{"compound": "Hf3TaNi2", "space_group": "Fmm2", "system": "neutral Hf-site vacancy (next to 7 Hf, 4 Ni and 4 Ta), supercell of 36 atoms", "method": "r²SCAN", "mean outward shift of the defect site's first shell of neighbours [Å]": -0.116, "largest shift of a host atom [Å]": 1.411}
{"compound": "LiYPo2(11-20)", "space_group": "R-3m", "system": "film 13.1 angstroms in thickness", "method": "rev-vdW-DF2", "ionization potential [eV]": 4.91}
{"compound": "MnIr3", "space_group": "I4/mmm", "system": "neutral B interstitial defect, Ir-rich case, periodic cell with 32 atoms", "method": "BEEF-vdW", "remark": "doubtful: it includes the strain energy of another functional's geometry", "formation energy [eV]": 0.99}
{"compound": "ScZrTe(101)", "space_group": "P4/nmm", "system": "film 10.9 angstroms in thickness", "method": "vdW-DF", "density of states within about 0.2 eV of the Fermi level [states/eV per atom]": 1.205}
{"compound": "BaRhAl6", "space_group": "P4/mmm", "system": "neutral Ba-site vacancy, supercell of 32 atoms", "method": "HSE", "density of states within about 0.4 eV of the Fermi level [states/eV per atom]": 0.346}
{"compound": "tetragonal GeP(110)", "system": "film 5.0 angstroms in thickness", "method": "r²SCAN+D3(BJ)", "remark": "doubtful", "density of states within about 0.2 eV of the Fermi level [states/eV per atom]": 0.411}
{"compound": "Nb3N2", "space_group": "R-3c", "system": "neutral N-site vacancy, supercell of 40 atoms", "method": "HSE", "density of states within about 0.4 eV of the Fermi level [states/eV per atom]": 0.340}
{"compound": "Ba4RhO6", "space_group": "I4/mmm", "method": "GGA-PBEsol", "density of states within about 0.4 eV of the Fermi level [states/eV per atom]": 0.359}
{"compound": "Y2Sc3AlN6", "space_group": "Pm", "system": "neutral N-site vacancy (site 3 of 6), 24-atom supercell, referenced to the pure elements", "method": "mBEEF", "remark": "doubtful: it includes the strain energy of another functional's geometry", "formation energy [eV]": 3.76}
{"compound": "Zr5NbC5", "space_group": "C2/m", "system": "(100) surface, 4.9 Å film", "method": "GGA-PBEsol", "computed band gap [eV]": 0.00}
{"compound": "Ni2Fe2Co3", "space_group": "Cm", "method": "TM", "net magnetic moment [μB per atom]": 1.62}
{"compound": "Pd3Au3Cu2(100)", "space_group": "Immm", "system": "film 7.8 angstroms in thickness", "method": "HSE12", "computed band gap [eV]": 0.00}
{"compound": "Au6Sn3Bi(010)", "space_group": "Cmc21", "system": "film 10.8 angstroms in thickness", "method": "DFT-LDA", "work function [eV]": 4.57}
{"compound": "NbRhPtPd", "space_group": "I-4m2", "system": "Ir substituting for Rh, 11.1% Ir", "method": "DFT-LDA", "density of states within about 0.4 eV of the Fermi level [states/eV per atom]": 0.706}
{"compound": "LaAg5", "space_group": "F-43m", "system": "neutral La-site vacancy, La-rich case, periodic cell with 24 atoms", "method": "GGA-PBEsol", "formation energy [eV]": 3.37}
{"compound": "Y2Zr2O7", "space_group": "C2/m", "system": "(010) surface, 4.7 Å film", "method": "DFT-LDA", "electron affinity [eV]": 2.24}